Simulation summary

r²SCAN predicts that B on Ge's site with added H near the interface of GeO2 on Ge(001) (3.6 Å into the Ge from interface 1) (remark: one site in one model; not checked against measurements) has a passivation reaction energy ΔE$_r$ (products minus reactants, H$_2$ molecules as the atom reservoir, E$_F$ at mid-gap of Ge) of 0.51 eV.